Calculated properties

NbCo4B2 (space group Cmmm) / DFT (r2SCAN) / shear modulus 147 GPa / Young's modulus 370 GPa / Poisson ratio 0.26 / density 8.36 g/cm³ / hydrostatic bulk modulus 256 GPa / universal anisotropy index 0.59
Y2Si3 (space group Imm2) / DFT (r2SCAN) / shear modulus 46.1 GPa / Young's modulus 117 GPa / Poisson ratio 0.26 / density 4.05 g/cm³ / hydrostatic bulk modulus 81.0 GPa / universal anisotropy index 0.63
monoclinic C4H18B10N2 (space group C2/c) / r2SCAN+rVV10 / shear modulus 7.9 GPa / Young's modulus 19.9 GPa / Poisson ratio 0.26 / density 1.16 g/cm³ / hydrostatic bulk modulus 13.0 GPa / universal anisotropy index 0.67
orthorhombic AlS3Y4 (space group Cmmm) / DFT (r2SCAN) / shear modulus 49.4 GPa / Young's modulus 123 GPa / Poisson ratio 0.24 / density 4.38 g/cm³ / hydrostatic bulk modulus 78.7 GPa / universal anisotropy index 1.0
tetragonal AsBiGa2 (space group P-4m2) / r2SCAN+rVV10 / shear modulus 32.9 GPa / Young's modulus 82.6 GPa / Poisson ratio 0.26 / density 6.57 g/cm³ / hydrostatic bulk modulus 56.5 GPa / universal anisotropy index 0.39
hexagonal AuIn3Pd2Sc3 (space group P-62m) / DFT (r2SCAN) / shear modulus 43.7 GPa / Young's modulus 115 GPa / Poisson ratio 0.32 / density 8.33 g/cm³ / hydrostatic bulk modulus 102 GPa / universal anisotropy index 0.34
tetragonal AgMgZr4 (space group P4/mmm) / DFT (r2SCAN) / shear modulus 28.7 GPa / Young's modulus 76.0 GPa / Poisson ratio 0.33 / density 6.17 g/cm³ / hydrostatic bulk modulus 72.7 GPa / universal anisotropy index 4.6
Pt3In2Si (space group Cmcm) / DFT (r2SCAN) / shear modulus 52.3 GPa / Young's modulus 141 GPa / Poisson ratio 0.35 / density 12.7 g/cm³ / hydrostatic bulk modulus 152 GPa / universal anisotropy index 1.5